Task: estimate the r2SCAN+SOC result for triclinic C28H28Br2N4O10Zn in P-1.
Answer: valence-band spin splitting 0.00 meV, valence-band linear Rashba/Dresselhaus spin-splitting coefficient 0.00 eV Å, spin splitting ΔCB 0.00 meV and coefficient α of the linear-in-k spin splitting in the conduction band 0.00 eV Å

Task: estimate the r2SCAN+SOC result for anorpiment (As2S3) in P-1.
Answer: valence-band spin splitting 0.00 meV, valence-band linear Rashba/Dresselhaus spin-splitting coefficient 0.00 eV Å, spin splitting ΔCB 0.00 meV and coefficient α of the linear-in-k spin splitting in the conduction band 0.00 eV Å

Q: What does r2SCAN+SOC give for monoclinic Ba3As2S7 in C2/c?
A: The valence-band spin splitting is 0.00 meV, the valence-band linear Rashba/Dresselhaus spin-splitting coefficient is 0.00 eV Å, the spin splitting ΔCB is 0.00 meV and the coefficient α of the linear-in-k spin splitting in the conduction band is 0.00 eV Å.

Task: estimate the r2SCAN+SOC result for rhombohedral Na2BaCaBr6 in R3.
Answer: valence-band spin splitting 0.00 meV and spin splitting ΔCB 0.00 meV

Q: What does r2SCAN+SOC give for tetragonal Cs4US5 in I4?
A: The valence-band spin splitting is 0.00 meV and the spin splitting ΔCB is 5 meV.

Q: What does r2SCAN+SOC give for monoclinic CsLiYCl5 in C2/c?
A: The valence-band spin splitting is 0.00 meV, the valence-band linear Rashba/Dresselhaus spin-splitting coefficient is 0.00 eV Å, the spin splitting ΔCB is 0.00 meV and the coefficient α of the linear-in-k spin splitting in the conduction band is 0.00 eV Å.

Q: What does r2SCAN+SOC give for triclinic SnC5ONH4SCl in P-1?
A: The valence-band spin splitting is 0.00 meV, the valence-band linear Rashba/Dresselhaus spin-splitting coefficient is 0.00 eV Å, the spin splitting ΔCB is 0.00 meV and the coefficient α of the linear-in-k spin splitting in the conduction band is 0.00 eV Å.

Task: estimate the r2SCAN+SOC result for orthorhombic Fr2P2S6 in Immm.
Answer: valence-band spin splitting 0.00 meV, valence-band linear Rashba/Dresselhaus spin-splitting coefficient 0.00 eV Å, spin splitting ΔCB 0.00 meV and coefficient α of the linear-in-k spin splitting in the conduction band 0.00 eV Å

Task: estimate the r2SCAN+SOC result for TlAlPo2 in I4/mcm.
Answer: valence-band spin splitting 0.00 meV, valence-band linear Rashba/Dresselhaus spin-splitting coefficient 0.00 eV Å, spin splitting ΔCB 0.00 meV and coefficient α of the linear-in-k spin splitting in the conduction band 0.00 eV Å

Task: estimate the r2SCAN+SOC result for trigonal KYCdBr6 in P-31c.
Answer: valence-band spin splitting 0.00 meV, valence-band linear Rashba/Dresselhaus spin-splitting coefficient 0.00 eV Å, spin splitting ΔCB 0.00 meV and coefficient α of the linear-in-k spin splitting in the conduction band 0.00 eV Å

Task: estimate the r2SCAN+SOC result for triclinic YSbO4 in P-1.
Answer: valence-band spin splitting 0.00 meV, valence-band linear Rashba/Dresselhaus spin-splitting coefficient 0.00 eV Å, spin splitting ΔCB 0.00 meV and coefficient α of the linear-in-k spin splitting in the conduction band 0.00 eV Å

Q: What does r2SCAN+SOC give for RbTlAu2I4 in I222?
A: The valence-band spin splitting is 85 meV, the valence-band linear Rashba/Dresselhaus spin-splitting coefficient is 0.44 eV Å, the spin splitting ΔCB is 120 meV and the coefficient α of the linear-in-k spin splitting in the conduction band is 0.99 eV Å.

Task: estimate the r2SCAN+SOC result for LiScGeO4 in Pnma.
Answer: valence-band spin splitting 0.00 meV, valence-band linear Rashba/Dresselhaus spin-splitting coefficient 0.00 eV Å, spin splitting ΔCB 0.00 meV and coefficient α of the linear-in-k spin splitting in the conduction band 0.00 eV Å

Task: estimate the r2SCAN+SOC result for h-boron nitride.
Answer: valence-band spin splitting 0.00 meV, valence-band linear Rashba/Dresselhaus spin-splitting coefficient 0.00 eV Å, spin splitting ΔCB 0.00 meV and coefficient α of the linear-in-k spin splitting in the conduction band 0.00 eV Å

Q: What does r2SCAN+SOC give for monoclinic C6H4N4O3Zn in P2_1/c?
A: The valence-band spin splitting is 0.00 meV, the valence-band linear Rashba/Dresselhaus spin-splitting coefficient is 0.00 eV Å, the spin splitting ΔCB is 0.00 meV and the coefficient α of the linear-in-k spin splitting in the conduction band is 0.00 eV Å.

Q: What does r2SCAN+SOC give for YBe3P3 in R-3?
A: The valence-band spin splitting is 0.00 meV, the valence-band linear Rashba/Dresselhaus spin-splitting coefficient is 0.00 eV Å, the spin splitting ΔCB is 0.00 meV and the coefficient α of the linear-in-k spin splitting in the conduction band is 0.00 eV Å.

Q: What does r2SCAN+SOC give for Ba3Sr3As2P4 in P-62m?
A: The valence-band spin splitting is 0.00 meV, the valence-band linear Rashba/Dresselhaus spin-splitting coefficient is 0.14 eV Å and the spin splitting ΔCB is 0.00 meV.

Q: What does r2SCAN+SOC give for monoclinic TlCd2InF8 in P2/m?
A: The valence-band spin splitting is 0.00 meV, the valence-band linear Rashba/Dresselhaus spin-splitting coefficient is 0.00 eV Å, the spin splitting ΔCB is 0.00 meV and the coefficient α of the linear-in-k spin splitting in the conduction band is 0.00 eV Å.

Task: estimate the r2SCAN+SOC result for cubic zinc hexafluorogermanate (ZnGeF6) in Fm-3m.
Answer: valence-band spin splitting 0.00 meV, valence-band linear Rashba/Dresselhaus spin-splitting coefficient 0.00 eV Å, spin splitting ΔCB 0.00 meV and coefficient α of the linear-in-k spin splitting in the conduction band 0.00 eV Å

Task: estimate the r2SCAN+SOC result for Tl2Ag2TeS4 in C2/m.
Answer: valence-band spin splitting 0.00 meV, valence-band linear Rashba/Dresselhaus spin-splitting coefficient 0.00 eV Å, spin splitting ΔCB 0.00 meV and coefficient α of the linear-in-k spin splitting in the conduction band 0.00 eV Å

Task: estimate the r2SCAN+SOC result for Hf3Pt4Bi4 in I-42m.
Answer: valence-band spin splitting 23 meV, valence-band linear Rashba/Dresselhaus spin-splitting coefficient 0.64 eV Å, spin splitting ΔCB 30 meV and coefficient α of the linear-in-k spin splitting in the conduction band 0.77 eV Å

Task: estimate the r2SCAN+SOC result for monoclinic MoB2O6 in C2.
Answer: valence-band spin splitting 12 meV and spin splitting ΔCB 0.00 meV

Q: What does r2SCAN+SOC give for SrSe3 in P-421m?
A: The valence-band spin splitting is 20 meV, the spin splitting ΔCB is 0.00 meV and the coefficient α of the linear-in-k spin splitting in the conduction band is 0.17 eV Å.

Q: What does r2SCAN+SOC give for monoclinic rubidium tungstate (Rb2WO4) in C2/m?
A: The valence-band spin splitting is 0.00 meV, the valence-band linear Rashba/Dresselhaus spin-splitting coefficient is 0.00 eV Å, the spin splitting ΔCB is 0.00 meV and the coefficient α of the linear-in-k spin splitting in the conduction band is 0.00 eV Å.

Q: What does r2SCAN+SOC give for monoclinic Na2Sr3PbO6 in C2/m?
A: The valence-band spin splitting is 0.00 meV, the valence-band linear Rashba/Dresselhaus spin-splitting coefficient is 0.00 eV Å, the spin splitting ΔCB is 0.00 meV and the coefficient α of the linear-in-k spin splitting in the conduction band is 0.00 eV Å.

Q: What does r2SCAN+SOC give for orthorhombic K2Ag2GeSe4 in Fddd?
A: The valence-band spin splitting is 0.00 meV, the valence-band linear Rashba/Dresselhaus spin-splitting coefficient is 0.00 eV Å, the spin splitting ΔCB is 0.00 meV and the coefficient α of the linear-in-k spin splitting in the conduction band is 0.00 eV Å.

Task: estimate the r2SCAN+SOC result for monoclinic Fr2Rb3H5 in C2/m.
Answer: valence-band spin splitting 0.00 meV, valence-band linear Rashba/Dresselhaus spin-splitting coefficient 0.00 eV Å, spin splitting ΔCB 0.00 meV and coefficient α of the linear-in-k spin splitting in the conduction band 0.00 eV Å

Task: estimate the r2SCAN+SOC result for triclinic C8H6Cl2O2 in P-1.
Answer: valence-band spin splitting 0.00 meV, valence-band linear Rashba/Dresselhaus spin-splitting coefficient 0.00 eV Å, spin splitting ΔCB 0.00 meV and coefficient α of the linear-in-k spin splitting in the conduction band 0.00 eV Å

Q: What does r2SCAN+SOC give for hexagonal Na3Ca3AlSb4 in P6_3mc?
A: The valence-band spin splitting is 0.00 meV, the valence-band linear Rashba/Dresselhaus spin-splitting coefficient is 0.06 eV Å, the spin splitting ΔCB is 0.00 meV and the coefficient α of the linear-in-k spin splitting in the conduction band is 0.07 eV Å.

Task: estimate the r2SCAN+SOC result for tetragonal Li6TeS2 in I4/mmm.
Answer: valence-band spin splitting 0.00 meV, valence-band linear Rashba/Dresselhaus spin-splitting coefficient 0.00 eV Å, spin splitting ΔCB 0.00 meV and coefficient α of the linear-in-k spin splitting in the conduction band 0.00 eV Å

Task: estimate the r2SCAN+SOC result for olivine-type Ca2SnS4.
Answer: valence-band spin splitting 0.00 meV, valence-band linear Rashba/Dresselhaus spin-splitting coefficient 0.00 eV Å, spin splitting ΔCB 0.00 meV and coefficient α of the linear-in-k spin splitting in the conduction band 0.00 eV Å

Task: estimate the r2SCAN+SOC result for orthorhombic rubidium lead bromide (RbPbBr3) in Cmcm.
Answer: valence-band spin splitting 0.00 meV, valence-band linear Rashba/Dresselhaus spin-splitting coefficient 0.00 eV Å, spin splitting ΔCB 0.00 meV and coefficient α of the linear-in-k spin splitting in the conduction band 0.00 eV Å